| formula | functional | remark | reaction energy (each species adsorbed separately) [eV] |
|---|---|---|---|
| the reaction BHCl* → BH* + Cl* on Ni(111) | r2SCAN+rVV10//rev-vdW-DF2 | not checked against measurements | -0.45 |
| reaction Mo((CH3)3CN)(N(CH3)2)2* → Mo((CH3)3CN)(N(CH3)2)* + N(CH3)2* on Mo(110) | rev-vdW-DF2 | this method puts whole depositions too far uphill | -0.39 |